formula	space group	system	functional	remark	spin-up minus spin-down electron count in the atom's Voronoi cell [electrons]
HfO2	Pca21	Si on Hf's site next to interstitial H, charge 0, spin 1/2, about C1 symmetry, nucleus: Hf with 7 O at 2.09 to 2.28 Å, 3.29 Å from the atom with the most spin	r2SCAN on HSE06 geometries	this charge is never the stable one; the electron may be partly the host's own	0.004